compound, symmetry, system, functional, result
Co5Si6, "Immm, no. 71", -, PET-OMat-S (machine-learned potential), lowest ω_opt(Γ) (< 0 if imaginary) 130.6 cm⁻¹
Mg6RhPt5, "Cmmm, no. 65", -1.5% uniaxial strain along [010], BEEF-vdW, calculated Eg 0.00 eV